Crystal; Symmetry; Case; Method; Surface formation energy [J/m2]
TiIrSn (100) surface; F-43m; -; r2SCAN; 1.6
Rb4MgBr6 (12-32) surface; R-3c; -; r2SCAN+rVV10; 0.3
MnSn(BO3)2; R-3; (10-17) surface; r2SCAN+U; 1.0
InRh2S4 (211) surface; Fd-3m; -; r2SCAN; 0.7